Computed values

formula, symmetry, theory, remark, CBM effective mass [m0]
CaCdSi2O6, C2/c, DFT-LDA, -, 0.43
monoclinic Ti2ZrHfS8, "P2, no. 3", WC, doubtful: the gap is so narrow that the bands may be inverted, 1.37
monoclinic Al2ScInO6, "Cm, no. 8", r2SCAN meta-GGA, -, 0.41
cubic CsSrCl3, Pm-3m, DFT (PBEsol), -, 0.41